Simulation summary

DD-RSH-CAM run on FeSi-type RuSi [P213], interstitial Li atom (remark: this charge state isn't settled) finished: d_NN(Li–Si) at q = -1 = 2.04 Å